DFT results

According to PBE, C5HfSi4 (1 0 0) (space group I-4) (t_film = 7.1 Å) has an electron affinity of 5.01 eV.
At the PBEsol level, a Ni_Ge^0 center (next to 4 Hf, 4 Ni and 1 Pd) in Ge2HfNi2Pd (space group P4mm) (24-atom cell, μ_i = μ_i(pure element)) shows a formation energy of 0.67 eV.
According to PBE, a sheet of GeBiSbTe4 (remark: doubtful) has an ionization potential of 5.00 eV.
As measured, RuSe2 (Pa-3) has a formation enthalpy of -38.6 kcal/mol (298 K). At the PBEsol level, pyrite-type ruthenium diselenide shows a formation energy of -0.49 eV per atom.
At the RPBE level, Al2IrMg (space group Fm-3m) shows a density of states within about 0.4 eV of the Fermi level of 0.239 states/eV per atom.
At the vdW-DF level, a neutral Si vacancy in β-Si3N4 (space group P63/m) (28-atom cell) shows a net spin moment of the cell of 3.938 μB and a largest spin moment on one atom of 0.907 μB.
At the r2SCAN level, a V_Co^0 center in Co3NiSi8 (space group Pm-3m) (24-atom supercell) shows a density of states within about 0.4 eV of the Fermi level of 0.247 states/eV per atom.
In experiments on Pd (fcc, Fm-3m), the mean surface energy is 2.1 J/m². At the LDA level, the (0 0 1) facet of Pd (palladium) (t_film = 5.9 Å) (remark: doubtful: it includes the strain energy of another functional's geometry) shows a surface energy of 2.18 J/m².
At the RPBE level, a neutral Sb-on-Al antisite (site 1 of 2) in GaAl4Sb5 (space group Imm2) (30-atom cell, from the pure elements) (remark: doubtful: it includes the strain energy of another functional's geometry) shows a formation energy of 2.13 eV.
At the RPBE level, Co12NbTaTi2 (space group I4/mmm) shows a density of states within about 0.4 eV of the Fermi level of 1.319 states/eV per atom and an energy of mixing from TiTaCo6 and TiNbCo6 in the P4/mmm structure of 0.105 meV/atom.
According to LDA, Bi substituting for Sn (next to 3 Ge and 1 Si) in Si2GeSn (space group P3m1) (12.5% Bi) has a density of states within about 0.4 eV of the Fermi level of 0.142 states/eV per atom.
At the PBE level, a V_Mo^0 center in D019 MoRh3 (space group P6_3/mmc) (24-atom supercell) shows a mean outward shift of the defect site's first shell of neighbours of 0.001 Å and a largest shift of a host atom of 0.042 Å.
At the r2SCAN+D3(BJ) level, a Nb_Mo center in 2H-MoSSe (space group P6_3mc) (on 1 of 8 sublattice sites) shows a lattice constant a of 3.262 Å, a lattice constant c of 12.49 Å, a mean distance from the doped site to its 6 nearest neighbours of 2.496 Å and a change in volume per atom of 0.476 %.
According to PBE, a Nb_W center in a sheet of WTe2 (tungsten(IV) telluride) (25% Nb-doped) has a work function of 4.62 eV.
At the PBE level, Cd2Se2Te3Zn3 (11-20) (space group R3m) (t_film = 8.7 Å) shows a surface energy of 0.18 J/m².
According to PBEsol, a Sb_Ge center in Ge3O8Si (space group R-3) (on 1 of 6 sublattice sites) (remark: doubtful: the moment doesn't fit the electron count, so bands are partly filled on this k-mesh) has a net spin moment of the cell of 0.530 μB and a largest spin moment on one atom of 0.166 μB.